DFT results

We ran r2SCAN on Mg2CrPt9 (space group P4/mmm, No. 123) and found that its plasma frequency is 3.71 eV, its rms Fermi velocity is 2.91 ×10⁵ m/s, its resistivity times mean free path is 11.5 ×10⁻¹⁶ Ω m², its lowest plasma frequency is 3.29 eV, its highest plasma frequency is 3.90 eV and its resistivity times mean free path along best axis is 10.5 ×10⁻¹⁶ Ω m². When C8H12Br2Se (space group C2/c, No. 15) is calculated with HSE06, the calculated band gap is 3.52 eV. We ran r2SCAN on Ti2RhGa2 (space group P4/mbm, No. 127) and found that its nearest neighbours (Ga–Ga) is 2.46 Å, its nearest neighbours (Rh–Ga) is 2.50 Å and its nearest neighbours (Ti–Ga) is 2.58 Å. When CaYAuTe3 (space group Pnma, No. 62) is calculated with HSE06, the calculated least direct gap is 1.31 eV, the calculated band gap with spin-orbit coupling is 1.10 eV and the calculated least direct gap with spin-orbit coupling is 1.16 eV. We ran r2SCAN on Rh2Zn2B (space group P4/mbm, No. 127) and found that its reflectance (450 nm) is 51 %, its reflectance (550 nm) is 63 %, its reflectance (633 nm) is 59 % and its reflectance (650 nm) is 58 %. We ran r2SCAN on Zr2CoSi2 (space group C2/m) and found that its bulk modulus is 160 GPa. When AgInTeS (space group I212121, No. 24) is calculated with r²SCAN+rVV10, the electron effective mass is 0.11 m_e. When ZrMn10Si2 (space group P21, No. 4) is calculated with r2SCAN, the magnetisation is 0.071 T and the spin polarisation at Fermi level is 1 %.